First-principles data

- tetragonal Ba3 Sr5 (I4/mmm): DFT (PBEsol) S-wave velocity of the polycrystalline material 1.211 km/s, Debye temperature Θ<sub>D</sub> from the average sound velocity 106.1 K